Computed values

We ran PBEsol on beta-Si3N4 in P63/m (+0.75% uniaxial strain along [0001]) and found that its lattice parameter a is 7.616 Å, its unit-cell parameter c is 2.933 Å, its mass per unit volume is 3.162 g/cm3, its mean nearest-neighbour distance is 1.737 Å, its shortest bond length from Si to its first coordination sphere is 1.734 Å and its first-shell Si bond distance (max.) is 1.746 Å. Experiment gives unstrained Si3N4 (β, P63/m) a = 7.608, c = 2.91 Å and a density of 3.187 g/cm³ (X-ray density). We ran PBEsol on FePtB₂ in Pmc2₁ (remark: without LO-TO splitting) and found that its highest-frequency Γ mode without LO–TO splitting is 665 cm^-1.